{"formula": "a-Si3N4 carrying 4.3 F and 4.3 NH per square nanometre", "case": "C atom (bonded to 3 H and Al; one of 3 alike) of intact adsorbed AlMe3, areal coverage of 0.86 per square nanometer", "xc": "HSE06 ΔSCF on r²SCAN+rVV10 geometries", "remark": "its lab check passed, but had no case like this; one small patch, and a learned potential made the glass; the surface is metastable, as it has a lower form", "core-level C 1s binding energy (from the vacuum level of the adsorbate-free surface, calibrated to one measured line) [eV]": 287.52}
{"formula": "α-cristobalite SiO2(101) surface with 4.9 single silanol groups per nm²", "case": "C atom (in C5H7NiO2; bonded to 3 H and C; one of 2 alike) of the adsorbed product of the step O-H* + Ni(acac)2 → O-Ni(acac)* + Hacac, areal coverage of 0.61 per square nanometer", "xc": "r²SCAN ΔSCF on r²SCAN+rVV10 geometries", "remark": "its lab check passed, but had no case like this; the product may have lower forms", "core-level C 1s binding energy (from the vacuum level of the adsorbate-free surface, calibrated to one measured line) [eV]": 290.77}
{"formula": "clean GaN(10-10)", "case": "C atom (bonded to 2 F and C, and to N of the surface; one of 2 alike) of intact adsorbed hexafluorobutadiene, areal coverage of 1.01 per square nanometer", "xc": "PBEsol ΔSCF on r²SCAN+rVV10 geometries", "remark": "its lab check passed, but had no case like this", "core-level C 1s binding energy (from the vacuum level of the adsorbate-free surface, calibrated to one measured line) [eV]": 294.45}
{"formula": "hydroxylated β-Ga2O3(010) at a terminal OH coverage of 5.8 nm⁻² and a bridging OH coverage of 5.8 nm⁻²", "case": "C atom (in C4H10GaO; bonded to 2 H, C and Ga) of the adsorbed product of the step O-GaEt2* + N2O → O-GaEt(OEt)* + N2 (earlier: GaEt3 binds at O-H and loses Et as C2H6), areal coverage of 0.73 per square nanometer", "xc": "r²SCAN ΔSCF on r²SCAN+rVV10 geometries", "remark": "its lab check passed, but had no case like this; the product may have lower forms", "core-level C 1s binding energy (from the vacuum level of the adsorbate-free surface, calibrated to one measured line) [eV]": 289.66}
{"formula": "bare wurtzite ZnO(10-10)", "case": "C atom (in C2H6Ga; bonded to 3 H and Ga; one of 2 alike) of the adsorbed product of the step GaMe3 → GaMe2* + Me*, coverage 0.75 per nm²", "xc": "r²SCAN ΔSCF on r²SCAN+rVV10 geometries", "remark": "its lab check passed, but had no case like this; the product may have lower forms", "core-level C 1s binding energy (from the vacuum level of the adsorbate-free surface, calibrated to one measured line) [eV]": 288.91}
{"formula": "(-111) face of monoclinic-phase HfO2 hydroxylated to 2.3 terminal and 2.3 bridging OH nm⁻² with 2.3 coadsorbed H2O nm⁻²", "case": "C atom (in C6H18N3Sn; bonded to 3 H and N; one of 6 alike) of the adsorbed product of the step O-H* + Sn(NMe2)4 → O-Sn(NMe2)3* + HNMe2, areal coverage of 0.76 per square nanometer", "xc": "PBEsol ΔSCF on r²SCAN+rVV10 geometries", "remark": "its lab check passed, but had no case like this; the product may have lower forms", "core-level C 1s binding energy (from the vacuum level of the adsorbate-free surface, calibrated to one measured line) [eV]": 289.80}
{"formula": "bare (0001)-oriented slab of hexagonal La2O3", "case": "C atom (bonded to H, 2 C and Hf; one of 5 alike) of intact adsorbed HfCp(NMe2)3, areal coverage of 0.83 per square nanometer", "xc": "PBEsol ΔSCF on r²SCAN+rVV10 geometries", "remark": "its lab check passed, but had no case like this; a little less sure, as it converged slowly", "core-level C 1s binding energy (from the vacuum level of the adsorbate-free surface, calibrated to one measured line) [eV]": 288.98}
{"formula": "clean C54-TiSi2(001)", "case": "C atom (bonded to 3 H and C; one of 3 alike) of intact adsorbed SiH3(NiPr2), areal coverage of 0.64 per square nanometer", "xc": "r²SCAN ΔSCF on r²SCAN+rVV10 geometries", "remark": "its lab check passed, but had no case like this; the thin slab distorts; the surface is metastable, as it has a lower form; a bond of the surface opens; the hole is probably overscreened in this small cell; a charge-transfer final state, so the main line may lie higher", "core-level C 1s binding energy (from the Fermi level, calibrated to one measured line) [eV]": 285.04}
{"formula": "0.5 ML O(3-fold hollow)/Mo(110)-(2×1)", "case": "C atom (bonded to H, 2 C and Hf; one of 10 alike) of intact adsorbed HfCp2Cl2, areal coverage of 0.89 per square nanometer", "xc": "r²SCAN ΔSCF on r²SCAN+rVV10 geometries", "remark": "its lab check passed, but had no case like this; the hole is probably overscreened in this small cell", "core-level C 1s binding energy (from the Fermi level, calibrated to one measured line) [eV]": 285.22}
{"formula": "Pt(111) with a quarter monolayer of O adsorbed at fcc hollows in a (2×2) pattern", "case": "C atom (in C5H5; bonded to H and 2 C, and to Pt of the surface; one of 3 alike) of the adsorbed product of the step RuCp2 → Ru(C5H5)* + C5H5*, areal coverage of 0.94 per square nanometer", "xc": "r²SCAN ΔSCF on r²SCAN+rVV10 geometries", "remark": "its lab check passed, but had no case like this; the program warned about the relaxation's electronic state; the product may have lower forms", "core-level C 1s binding energy (from the Fermi level, calibrated to one measured line) [eV]": 283.71}
{"formula": "bare cubic TaN(100), distorted", "case": "C atom (bonded to 2 H and 2 C; 2.7 Å above the adsorbate-free surface's top heavy atom) of intact adsorbed Ru(EtCp)2, coverage 0.65 per nm²", "xc": "PBEsol ΔSCF on r²SCAN+rVV10 geometries", "remark": "its lab check passed, but had no case like this; the thin slab distorts; the surface is metastable, as it has a lower form; a lower magnetic state wasn't used; partly dissociated, with a bond stretched by over 18%; the slab is probably too thin, so it may be 0.4 eV off; a bond of the surface opens", "core-level C 1s binding energy (from the Fermi level, calibrated to one measured line) [eV]": 285.48}
{"formula": "clean Cu2O(111)", "case": "C atom (in C2H5Zn; bonded to 3 H and C, and to Cu of the surface) of reacted ZnEt2 (split into C2H5Zn (on Cu and O) and C2H5O (with O from the slab, with no bond to the surface)), areal coverage of 0.81 per square nanometer", "xc": "r²SCAN ΔSCF on r²SCAN+rVV10 geometries", "remark": "its lab check passed, but had no case like this; another termination may be more stable; the surface is metastable, as it has a lower form; includes a rearrangement of the slab; other products may be lower", "core-level C 1s binding energy (from the vacuum level of the adsorbate-free surface, calibrated to one measured line) [eV]": 290.24}
{"formula": "clean Rh(111)", "case": "C atom (bonded to 2 H, N and C) of intact adsorbed HNEtMe, areal coverage of 1.01 per square nanometer", "xc": "r²SCAN ΔSCF on r²SCAN+rVV10 geometries", "remark": "its lab check passed, but had no case like this", "core-level C 1s binding energy (from the Fermi level, calibrated to one measured line) [eV]": 285.72}
{"formula": "bare Ta(110)", "case": "C atom (in CH3In; bonded to 3 H and In) of reacted InMe3 (split into CH3In (on Ta) and 2 × CH3 (on Ta)), coverage 0.81 per nm²", "xc": "RPBE ΔSCF on r²SCAN+rVV10 geometries", "remark": "its lab check passed, but had no case like this; other products may be lower; a charge-transfer final state, so the main line may lie higher", "core-level C 1s binding energy (from the Fermi level, calibrated to one measured line) [eV]": 283.74}
{"formula": "hydroxyl-covered monoclinic ZrO2(-111) with a bridging OH density of 4.5 × 10¹⁴ cm⁻²", "case": "C atom (in C16H41HfN4; bonded to 3 H and C; one of 8 alike) of reacted Hf(NEt2)4 (turned into C16H41HfN4 (with H from the slab, on O)), areal coverage of 0.56 per square nanometer", "xc": "PBEsol ΔSCF on r²SCAN+rVV10 geometries", "remark": "its lab check passed, but had no case like this; other products may be lower", "core-level C 1s binding energy (from the vacuum level of the adsorbate-free surface, calibrated to one measured line) [eV]": 289.66}
{"formula": "clean diamond(100)-(2×1) surface with symmetric dimers", "case": "surface C atom (bonded to 3 C, and to C of the adsorbate; 0.1 Å above the adsorbate-free surface's top heavy atom; one of 4 alike) beside intact adsorbed pyridine, areal coverage of 0.99 per square nanometer", "xc": "HSE06 ΔSCF on r²SCAN+rVV10 geometries", "core-level C 1s binding energy (from the vacuum level of the adsorbate-free surface, calibrated to one measured line) [eV]": 290.39, "core-level C 1s binding-energy shift (relative to the substrate's own line) [eV]": -0.61}
{"formula": "(001)-oriented anatase TiO2 after surface hydroxylation (4.7 × 10¹⁴ terminal OH groups/cm²)", "case": "C atom (in C5H9N2, which has no bond to the surface; bonded to H and 2 N) of reacted 1,3-dimethylimidazol-2-ylidene (turned into C5H9N2 (with H from the slab, with no bond to the surface)), areal coverage of 0.78 per square nanometer", "xc": "r²SCAN ΔSCF on r²SCAN+rVV10 geometries", "remark": "the real surface's full reconstruction is left out; other products may be lower", "core-level C 1s binding energy (from the vacuum level of the adsorbate-free surface, calibrated to one measured line) [eV]": 293.44}
{"formula": "O-precovered Ru(0001) (0.25 ML, hcp sites, 2×2)", "case": "C atom (bonded to H and 2 C; one of 9 alike) of intact adsorbed Mo(C6H6)2, areal coverage of 0.99 per square nanometer", "xc": "RPBE ΔSCF on r²SCAN+rVV10 geometries", "remark": "its lab check passed, but had no case like this; partly dissociated, with a bond stretched by over 18%; at best metastable, as a reacted form is lower; a bond of the surface opens", "core-level C 1s binding energy (from the Fermi level, calibrated to one measured line) [eV]": 284.12}
{"formula": "hydroxylated α-Al2O3(1-102) surface with 4.1 terminal and 4.1 bridging OH groups per nm²", "case": "C atom (bonded to H and 2 C; 3.2 Å above the adsorbate-free surface's top heavy atom) of intact adsorbed pyridine, areal coverage of 0.82 per square nanometer", "xc": "HSE06 ΔSCF on r²SCAN+rVV10 geometries", "core-level C 1s binding energy (from the vacuum level of the adsorbate-free surface, calibrated to one measured line) [eV]": 290.72}
{"formula": "AlN(10-10) with one NH2 adsorbed at each top-layer Al site and one H at each top-layer N site", "case": "C atom (in C4H13N2Si; bonded to 3 H and N; one of 4 alike) of the adsorbed product of the step N-H* + SiH(NMe2)3 → N-SiH(NMe2)2* + HNMe2, areal coverage of 1.08 per square nanometer", "xc": "HSE06 ΔSCF on r²SCAN+rVV10 geometries", "remark": "its lab check passed, but had no case like this; the product may have lower forms", "core-level C 1s binding energy (from the vacuum level of the adsorbate-free surface, calibrated to one measured line) [eV]": 290.17}
{"formula": "clean W(110)", "case": "C atom (bonded to 2 H, N and C; one of 3 alike) of intact adsorbed Hf(NEtMe)4, areal coverage of 0.67 per square nanometer", "xc": "r²SCAN ΔSCF on r²SCAN+rVV10 geometries", "remark": "its lab check passed, but had no case like this", "core-level C 1s binding energy (from the Fermi level, calibrated to one measured line) [eV]": 285.62}
{"formula": "amorphous HfO2 between Ti3AlC(001) electrodes", "case": "C atom (bonded to 6 Ti at 2.08 to 2.13 Å; 3.0 Å from the defect's centre; 2.0 Å into the electrode from the electrode's outer plane) at interstitial O (4.0 Å into the electrode from the electrode's outer plane) in a stack", "xc": "PBEsol ΔSCF on r²SCAN geometries", "remark": "atoms' shifts narrowly missed their lab check; one small model of the interface; the stack's own moments are left out", "core-level C 1s binding energy (from the Fermi level, calibrated to one measured line) [eV]": 282.51, "core-level C 1s binding-energy shift (relative to the mean line inside the electrode without the defect) [eV]": 0.06, "initial-state part of the C 1s shift (relative to the mean line inside the electrode without the defect) [eV]": 0.08, "final-state (screening) part of the C 1s shift (relative to the mean line inside the electrode without the defect) [eV]": -0.02}
{"formula": "NiSi(010) (clean surface, Pnma indexing, b = shortest axis)", "case": "C atom (bonded to H and 2 C, and to Ni of the surface) of intact adsorbed CoCp2, areal coverage of 0.89 per square nanometer", "xc": "RPBE ΔSCF on r²SCAN+rVV10 geometries", "remark": "its lab check passed, but had no case like this; the thin slab distorts; the surface is metastable, as it has a lower form; partly dissociated, with a bond stretched by over 18%; a bond of the surface opens", "core-level C 1s binding energy (from the Fermi level, calibrated to one measured line) [eV]": 284.14}
{"formula": "clean Co(0001)", "case": "C atom (bonded to 2 O and C) of intact adsorbed tBuCOOH, areal coverage of 1.19 per square nanometer", "xc": "r²SCAN ΔSCF on r²SCAN+rVV10 geometries", "remark": "its lab check passed, but had no case like this", "core-level C 1s binding energy (from the Fermi level, calibrated to one measured line) [eV]": 287.28}